[r2SCAN with spin–orbit coupling] Ca1 Cu1 La1 Se3 [Cmcm]: r2SCAN band gap with spin-orbit coupling = 1.39 eV